First-principles data

monoclinic Ti4N4SO (Cm) by PBE → formation energy -1.55 eV/atom
NaSn2As2 (R-3m), Ge substituting for As, 1 in 14 by PBE → density of states within about 0.4 eV of the Fermi level 0.301 states/eV per atom
CdZn2O3 (P3m1), In substituting for Zn (site 1 of 2), 1 in 8 by PBE → substitution energy -0.02 eV
cubic Au7Cu (Fm-3m), Ni substitutional on Au (next to 12 Au), Ni doping level: 14.3% by LDA → density of states within about 0.4 eV of the Fermi level 0.446 states/eV per atom
tetragonal ZrHf3O8 (I-42m), neutral Hf vacancy defect (site 2 of 2), 48 atoms per supercell, pure elements as reference by PBEsol (remark: doubtful: it includes the strain energy of another functional's geometry) → formation energy 16.96 eV
(11-20)-oriented trigonal Al2InSb3 surface (P3m1), 6.7 Å thick film by PBE0@PBE → ionization potential 5.48 eV
monoclinic zirconium titanate (C2/m), F substitutional on O (site 1 of 4), 1 out of 24 by SevenNet-l3i5 (machine-learned potential) → substitution energy -0.40 eV
rhombohedral scandium aluminate (R3c) by PBE → static dielectric constant 16.2